formula  space group  case  method  result
RhNi5Cu4  P4/mmm  -  SOGGA  formation energy 0.05 eV atom⁻¹
Rb2Sn2O3  R-3m  +3.6% shear strain between [1-100] and [0001]  GLLB-SC  theoretical smallest valence-to-conduction band gap at the same k-point 2.294 eV